Formula; Case; Functional; Remark; Mean energy of the Ce f level in the conduction band (above the valence band edge) [eV]; Bottom of the Ce f level in the conduction band (above the valence band edge) [eV]; Top of the Ce f level in the conduction band (above the valence band edge) [eV]; Filling of the Ce f level in the conduction band [%]; Share on Ce of the Ce f level in the conduction band [%]
Zn2SnO4 (P4122) with Ce on 12.5% of the Sn sites (1.5×10²¹ cm⁻³); periodic array of neutral dopants, at the undoped r2SCAN lattice, no spin-orbit coupling; HSE06 on r²SCAN geometries; not checked against measurements; 4.29; 4.04; 4.50; 0.0; 95